Within r2SCAN meta-GGA, ordered Zr0.25Ti0.75N [Cmmm] (+3% uniaxial strain along [100]) is found to have a longest distance from Zr to its first shell of neighbours of 2.267 Å and a mean transverse strain of -0.681 %. ordered Hf0.25Zr0.5Ti0.25O2 [Pmm2] (at 10 GPa) was studied in DFT-LDA, where its longest distance from Zr to its first shell of neighbours equals 2.342 Å and its change in volume equals -4.359 %.